Computed values

Fe5B2 in #65 by r2SCAN → net magnetization 1.7 μB per atom
CrBi3Se6S2 in #12, lattice fixed to that of CrSb3Se6S2 by r2SCAN+rVV10 → net magnetization 0.2 μB per atom